RhIrBeB2 [P4/nmm]
functional: hybrid DFT (HSE06)
calculated energy band gap: 0.00 eV

AcBO3 [P63mc]
functional: DFT (r2SCAN)
calculated energy band gap: 4.98 eV

K3Cu3P2 [R-3m]
functional: DFT (r2SCAN)
calculated energy band gap: 1.45 eV

La2Zr3O9 [P-1]
functional: hybrid DFT (HSE06)
calculated energy band gap: 5.36 eV

PrBi2AuO4 [P4/mmm]
functional: hybrid DFT (HSE06)
remark: 4f levels left out
calculated energy band gap: 1.25 eV

RbLi2AcF6 [P4/mmm]
functional: hybrid DFT (HSE06)
calculated energy band gap: 9.26 eV

RbLaSe3 [Pmmn]
functional: hybrid DFT (HSE06)
calculated energy band gap: 2.10 eV

Li4(BH4)Cl3 [P31c]
functional: hybrid DFT (HSE06)
calculated energy band gap: 7.68 eV

KSn2SbTe4 [R-3m]
functional: hybrid DFT (HSE06)
calculated energy band gap: 0.60 eV

Lu2OH2I2 [R3m]
functional: hybrid DFT (HSE06)
calculated energy band gap: 3.00 eV

CrO3 (chromium(VI) oxide) [Ama2]
functional: GW (G₀W₀@r2SCAN)
calculated energy band gap: 4.23 eV
expt.: optical gap = 2.0 eV (crystalline)

CaHg2Cl6 [C2/m]
functional: hybrid DFT (HSE06)
calculated energy band gap: 4.10 eV

InAlP2Se8 [P222]
functional: optB86b-vdW
calculated energy band gap: 1.52 eV

KNa4LiBi2 [R-3m]
functional: hybrid DFT (HSE06)
calculated energy band gap: 0.43 eV

CsAu (cesium auride) [Pm-3m]
functional: QSGW
calculated energy band gap: 2.74 eV
expt.: optical gap = 2.5 eV (strong excitonic absorption threshold, weaker absorption at lower energies, optical absorption)

Sc3HfSe5 [Cm]
functional: r2SCAN+rVV10
calculated energy band gap: 0.00 eV